crystal, system, theory, remark, isotropic hyperfine coupling constant of ¹⁷⁷Hf [MHz], axial part (A∥ − A_iso)/2 of the ¹⁷⁷Hf hyperfine tensor [MHz]
baddeleyite-type hafnium oxide, "S substituting for O, charge +1, spin 1/2, on the O site with 3 Hf at a mean 2.08 Å, about C1 symmetry, nucleus: Hf with 6 O at 2.06 to 2.17 Å and 1 S at 2.44 Å, 2.44 Å from the atom with the most spin", r2SCAN on HSE06 geometries, this charge is never the stable one; the isotropic part lacks core polarization, -16.6, -0.87